Task: estimate the DFT (r2SCAN) result for ScMnRu in Imma.
Answer: lightness in the CIE L*a*b* color space 80, a* coordinate in CIELAB color space 1, colour coordinate b* -1 and CIELAB chroma 1

Q: What does DFT (r2SCAN) give for Ba2In7Ge in P-4m2?
A: The reflectivity for light of wavelength 450 nm is 63 %, the reflectivity for light of wavelength 550 nm is 58 %, the reflectivity for light of wavelength 633 nm is 58 % and the reflectivity for light of wavelength 650 nm is 58 %.

Q: What does DFT (r2SCAN) give for BaBe8As6 in R-3?
A: The splitting of the top two valence bands is 0.00 eV.

Task: estimate the r2SCAN+rVV10 result for Rb2TaNiSe4 in Fddd.
Answer: magnitude of m_s(Ni) with SOC 0.78 Bohr magnetons